First-principles data

1. orthorhombic ScCoB2 (scandium cobalt boride) [Amm2, orthorhombic]: DFT (PBEsol) S-wave velocity of the polycrystalline material 3.935 km/s, Debye temperature Θ_D from the average sound velocity 585.6 K
2. BSe, 2D form: HISS ionization potential 6.43 eV
3. orthorhombic Zr2Co2Ni intermetallic [Immm, orthorhombic]: DFT (r2SCAN) lattice constant a 3.955 angstrom, lattice parameter b 5.032 angstrom, lattice parameter c 7.484 angstrom, ρ 8.003 g/cm3, average nearest-neighbor distance 2.424 angstrom, average nearest-neighbor distance around Ni (CN = 4) 2.411 angstrom
4. monoclinic IrRhCo8 intermetallic [P2_1/m, monoclinic], 2 + 2 superlattice: PET-OMat-S (machine-learned potential) enthalpy of formation 0.04 eV per atom
5. trigonal LiLaCu2P2 (lithium lanthanum copper phosphide) [P-3m1, trigonal]: AM05 density of electronic states g(E) within roughly 0.4 eV on either side of the Fermi level 0.111 states/eV per atom
6. monoclinic V4MoWMnFe [Pm, monoclinic], 2 + 2 superlattice: SevenNet-0 (machine-learned potential) enthalpy of formation -0.17 eV per atom
7. tetragonal TaPd2Ni intermetallic [I4/mmm, tetragonal]: DFT (r2SCAN) V/N 14.2 Å³/atom
8. IrO2 [Pa-3]: optB88-vdW (remark: doubtful: it includes the strain energy of another functional's geometry) enthalpy of formation -1.06 eV per atom; vs experiment: IrO2 (P42/mnm): formation enthalpy -242.7 kJ/mol (298.15 K)
9. cubic NiAl2 intermetallic [Fm-3m, cubic]: DFT-LDA V/N 14.5 Å³/atom
10. rhombohedral Ti2Fe3As2 (titanium iron arsenide) [R3m, rhombohedral]: RPA@r2SCAN enthalpy of formation -0.48 eV per atom
11. monoclinic Ta2Nb5V5 intermetallic [P2/m, monoclinic], 1 + 1 superlattice: revTPSS density of electronic states g(E) within roughly 0.4 eV on either side of the Fermi level 1.503 states/eV per atom
12. tetragonal TaTiW2 intermetallic [P4/mmm, tetragonal], 1 + 1 superlattice: PET-MAD-S 1.6 (machine-learned potential) G_H 48.11 GPa, VRH Young's modulus 133.6 GPa, ν_VRH 0.388, longitudinal sound velocity v_l (polycrystalline) 4.188 km/s, S-wave velocity of the polycrystalline material 1.790 km/s, Debye temperature Θ_D from the average sound velocity 236.6 K